r2SCAN, at 300 K with vibrations run on Ga₄HfMg₃Ni₈ [Pmmm] finished: phonon-corrected volume V at 300 K from the r2SCAN meta-GGA = 13.06 Å3/atom
r2SCAN, at 300 K with vibrations run on Cu4Zn [I4/m] finished: phonon-corrected volume V at 300 K from the r2SCAN meta-GGA = 12.00 Å3/atom